compound & space group & functional & remark & energy of mixing from LiInSe2 and LiGaSe2 in the R3m structure [meV/atom] \\
\hline
Li$_{2}$InGaSe$_{4}$ & Pm, No. 6 & optB88-vdW & doubtful: it includes the strain energy of another functional's geometry & 1.306 \\